DFT results

[r2SCAN] Co5RhPt6 [Immm]: avg. Bader charge (Co) = 0.62 e, avg. Bader charge (Rh) = 0.05 e, avg. Bader charge (Pt) = -0.52 e